GGA-PBEsol gives the band of the C-H stretch of CH3 bonded to N (the lower in wavenumber of 2 such; 4 modes per cell) at the reacting site after the step SiMe2(NMe2)2 → SiMe2(NMe2)* + NMe2* on adsorbate-free (0001) surface of the α polymorph of Al2O3 (1.4 nm² cell) (remark: not checked against measurements; other bonds also changed, which the equation doesn't show; the product may have lower forms) an infrared intensity (per cell, field normal to the surface) of 110 km/mol.
rev-vdW-DF2 predicts that the band of the Si-O stretch of OH bonded to Si (2 modes per cell) at the reacting site after the step O-H* + MoO2Cl2 → O-MoO2Cl* + HCl on Si0.5Ge0.5(100), with OH on each dimer's Si and H on its Ge, on alternate sides of the row (1.2 nm² cell) (remark: not checked against measurements; one random arrangement of the alloy; the product may have lower forms) has an infrared intensity (per cell, field normal to the surface) of 36 km/mol.
GGA-PBEsol predicts that the band of the O-H stretch of weakly hydrogen-bonded OH bonded to Si (the lower in wavenumber of 2 such; 3 modes per cell) at the reacting site before the step O-SiMe3* + WF6 → O-WF5* + SiMe3F (earlier: SiMe3(NMe2) binds at O-H and loses NMe2 as HNMe2) on α-cristobalite SiO2(101) with a single-silanol density of 4.9 nm⁻² (1.6 nm² cell) (remark: not checked against measurements; rough, from few k-points) has an infrared intensity (per cell, summed over both in-plane directions) of 1600 km/mol.
GGA-PBEsol predicts that the band of the bend of OH bonded to two Hf (the highest in wavenumber of 4 such; one mode per cell) at the reacting site after the step O-H* + SiCl4 → O-SiCl3* + HCl on hydroxylated (-111) face of monoclinic-phase HfO2 with singly coordinated OH at 2.3 nm⁻² and bridging OH at 2.3 nm⁻² (1.3 nm² cell) (remark: not checked against measurements; the product may have lower forms; rough, from few k-points) has an infrared intensity (per cell, summed over both in-plane directions) of 110 km/mol.